r2SCAN+rVV10 run on a single Zn adatom at a close-packed step of Ni(100) (remark: this method missed its lab check on metal adatoms) finished: adsorption energy at the step's foot, from the free atom (negative if bound) = -2.562 eV
HSE06 on r2SCAN geometries run on amorphous mixed oxide of indium, gallium and zinc in the atomic proportions 1:2:1, O atom (bonded to 2 In and 1 Ga; 3.56 Å from the defect) at interstitial H (charge +1; as a hydroxyl; nearest metals Ga at 2.4 Å, Ga at 2.4 Å, Zn at 2.6 Å, Zn at 2.7 Å and In at 2.8 Å) (remark: such values missed their lab check; a learned potential made the glass) finished: quadrupole coupling C_Q of ¹⁷O = 5.36 MHz